## polar Pca2₁ ZrO2 containing Sr on 6.25% of cation sites together with compensating O-site vacancies on 3.12% of O sites, epitaxially strained to the (111) plane of the polar phase at 0% biaxial strain, in its own lowest-energy orientation, single Zr30Sr2O62 SQS
r2SCAN+rVV10 results
mean Bader charge on Sr atoms: 1.60 e
mean Bader charge on Zr atoms: 2.68 e
mean Bader charge on O atoms: -1.35 e

## antipolar orthorhombic (Pbca) Hf0.5Zr0.5O2 with Sr on 3.12% of the cation sites and compensating vacancies on 1.56% of the O sites, clamped to the polar phase's (001) plane at -2% biaxial strain, in its own lowest orientation, one quasi-random Zr16Hf15SrO63 cell
r2SCAN+rVV10 results
mean Bader charge on Sr atoms: 1.60 e
mean Bader charge on Hf atoms: 2.72 e
mean Bader charge on Zr atoms: 2.68 e
mean Bader charge on O atoms: -1.36 e